Compound; Symmetry; System; Functional; Remark; Result; expt.
zinc-blende GaSb; -; -3% (110) biaxial strain; r²SCAN; -; "density 5.756 g/cm³; mean distance to the nearest neighbour 2.602 Å; shortest distance from Ga to its first shell of neighbours 2.602 Å; longest distance from Ga to its first shell of neighbours 2.637 Å; strain normal to the (110) plane 1.843 %"; unstrained GaSb (F-43m): density 5.6137 g/cm³ (single crystal, 298 K)
Al3As2Sb; #44; -; GGA-PBEsol; -; mean electron mass 0.32 electron masses; -
La2Pt2Al; #71; same cell size and shape as La2Ni2Al; MACE-MPA-0 (machine-learned potential); -; lowest optical phonon at the zone centre (negative if imaginary) 68.76 cm⁻¹; -
Li2CaOTe; #123; -; GGA-PBEsol; -; "hole mass (harmonic mean over directions) 0.570 m_e; shear modulus (Hill average) 39.76 GPa; Young's modulus (Hill average) 96.62 GPa; elastic constant C11 85.98 GPa; elastic constant C12 50.45 GPa"; -
V4CuZn; P4/mmm; -; r²SCAN; without LO-TO splitting; top optical phonon 304 cm⁻¹; -
Zr3WN4; #25; -; r²SCAN; -; energy of formation -1.44 eV per atom; -
BaCuYSe3; #11; -; GGA-PBEsol; -; theoretical smallest direct gap 0.544 eV; -
HfAuAl; #216; -; LAK; -; volume 20.7 Å³ per atom; -